First-principles data

Compound & Space group & System & Method & Remark & Result \\
\hline
RbKSn2Bi2 & P3m1 & - & rev-vdW-DF2 & - & calculated HOMO-LUMO gap 0.121 eV \\
Zr2RhNi6 & C2/m & (001) surface, 6.0 Å film & DFT (LDA) & doubtful: it includes the strain energy of another functional's geometry & γ$_{surf}$ 2.82 J/m² \\
HfTa3Mn8 & P3m1 & - & DFT-r2SCAN & doubtful: the cells may be in different spin or electronic states, so their differences needn't come from the stated change & electronic DOS in a window of about ±0.4 eV centered on the Fermi energy 0.891 states/eV per atom; degree of spin polarisation around E$_{F}$ -2.82 % \\
orthorhombic CdHg$_{2}$S$_{2}$Se & Cmc2$_{1}$ & (010) surface, 7.3 Å film & r²SCAN+SOC & doubtful: it includes the strain energy of another functional's geometry & γ$_{surf}$ 0.23 J/m² \\